First-principles data

formula & space group & case & functional & remark & result \\
\hline
Ba$_{4}$Nb$_{2}$TeO$_{12}$ & No. 160 & O self-interstitial & r2SCAN with HSE06 band edges & further charges may be stable & number of unpaired spins in charge state +4 0.00; number of unpaired spins in charge state +3 1; number of unpaired spins in charge state +1 1; number of unpaired spins in charge state 0 0.00; number of unpaired spins in charge state -2 0.00 \\
langasite Ba$_{3}$Fe$_{3}$NbSi$_{2}$O$_{14}$ & - & neutral vacancy on the Si sublattice, at the Si-rich extreme & r2SCAN+U & - & change in net magnetisation 2 μ_B \\
ordered In$_{0.25}$Ga$_{0.75}$N & No. 8 & In on the Ga site, 2a site at x = 0.75, y = 0, z = 0.09, in equilibrium with the competing phases the host would decompose into & r2SCAN with HSE06 band edges & - & E$_{form}$ (E$_{F}$ at midgap) 0.05 eV \\
monoclinic Ga$_{2}$O$_{3}$ & - & complex of C on the O site and Cl on the O site & r²SCAN & C_O–Cl_O(+5) may not be converged; the host may rearrange around C_O–Cl_O(+5) & transition level (5+/1+) above E$_{v}$ 1.05 eV \\